Within r²SCAN, β-Ga2O3 (space group C2/m) doped with 9.5×10²⁰ cm⁻³ Cl substituting for 1.67% of the O (periodic array of neutral dopants, site beside 3 Ga (1 of them tetrahedral), at the undoped r2SCAN lattice) (remark: not checked against measurements) is found to have an average linear lattice strain if the cell were allowed to relax of 0.518 %, a lattice strain along a if the cell were freed of 0.443 %, a lattice strain along b if the cell were freed of 0.463 %, a lattice strain normal to a and b if the cell were freed of 0.647 %, a relative change in lattice parameter per unit dopant concentration of 5.44 Å³ and a calculated bandgap variation arising from impurity-induced lattice strain alone of -0.125 eV.